DFT results

crystal  space group  case  method  remark  formation energy [eV/atom]  experiment
CsAgF2  P4/mmm  -  DFT (PBE)  -  -1.62  -
KScHf2O6  I-42m  -  MACE-MPA-0 (machine-learned potential)  -  -3.28  -
TmFe6Sb6  Cmcm  -  DFT (PBE)  -  0.00  -
ZnHfO3  R3c  -  DFT (PBE)  -  -2.65  -
magnesium telluride  Fm-3m  initialized in the P3121 phase  PET-MAD-S 1.6+D3(BJ) (machine-learned potential)  -  -1.02  MgTe (phase not stated): formation enthalpy -50 kcal/mol (298 K)
BaLaAl8  Cmmm  -  PET-OMAD-S (machine-learned potential)  -  -0.23  -
La3RuAl2O9  Cmmm  -  DFT (PBEsol)  -  -3.00  -
ordered Ta0.5Nb0.5Ru  P4mm  -  PET-OMat-S (machine-learned potential)  -  -0.25  -
Sr2TiHfO6  P4/mmm  -  MS2  doubtful: it includes the strain energy of another functional's geometry  -3.44  -
Na2PO8Br  P3  -  DFT-LDA  doubtful: it includes the strain energy of another functional's geometry  -0.97  -
ordered WS1.5Te0.5  P3m1  -  DFT-LDA  doubtful: it includes the strain energy of another functional's geometry  -0.75  -
ordered Sn0.5Ge0.5O  Cmc2_1  -  rev-vdW-DF2  -  -1.26  -